Calculated properties

| Formula | Symmetry | System | experiment | Functional | Remark | Result |
|---|---|---|---|---|---|---|
| AgZn2InO4 | I-42m | -3% uniaxial strain along [110] | - | LDA | without LO-TO splitting | maximum zone-center phonon frequency (no LO-TO splitting) 580 cm^-1 |
| Ga3O7V | R3m, No. 160 | +1% biaxial strain in the (11-20) plane | - | PBEsol | - | calculated electronic band gap 3.34 eV |
| AgHfPd2 | P4/mmm, No. 123 | - | - | RPA@r2SCAN | - | E_f -0.44 eV per atom |
| PbPtSe | Pca21, No. 29 | - | - | PET-MAD-S 1.6 (machine-learned potential) | - | lowest zone-center optical phonon frequency (negative if imaginary) 59.21 cm^-1 |
| CrO2Sn | P63/mmc, No. 194 | +1.5% biaxial strain in the (11-20) plane | - | PET-OMat-S (machine-learned potential) | - | cell volume per atom 14.2 Å³/atom |
| alpha-quartz GeO2 | P3121, No. 152 | - | band gap 6.6 eV (hexagonal, quartz type) | HSE12s | - | calculated Eg (direct) 5.962 eV |
| Mg3PtZn2 | P4/mmm | on the lattice of Mg3PtAu2 | - | LDA | - | electronic DOS in a window of about ±0.2 eV centered on the Fermi energy 0.293 states/eV per atom |
| GaNb | Cmcm, No. 63 | -1% biaxial strain in the (010) plane | - | r²SCAN | - | cell volume per atom 16.3 Å³/atom |